formula; system; method; remark; ε(+2/0) − E_VBM (orthorhombic Hf0.5Zr0.5O2) [eV]; ε(0/-2) − E_VBM (orthorhombic Hf0.5Zr0.5O2) [eV]
an O vacancy with added H and F near the interface of orthorhombic Hf0.5Zr0.5O2(100) on amorphous SiO2; 0.7 Å into the orthorhombic Hf0.5Zr0.5O2 from interface 1; TASK; "one site in one model; its depth differs with its charge; the same calculation in HSE06 missed its lab check"; 3.70; 4.87